Al(OH)₂F·H₂O in Cmc2₁ by r2SCAN+rVV10 -> formation energy -1.91 eV per atom
SnCrCs₂Cl₆ in C2/c by r2SCAN+U+rVV10 -> formation energy -1.72 eV per atom